DFT results

hexagonal AcBr₃ in P6₃/m, no. 176, (10-10) face by r2SCAN+rVV10 → VBM depth below vacuum 7.40 eV
ZnGa2TeS3 in P1 by r2SCAN meta-GGA → net magnetic moment μ 0.00 μ_B/atom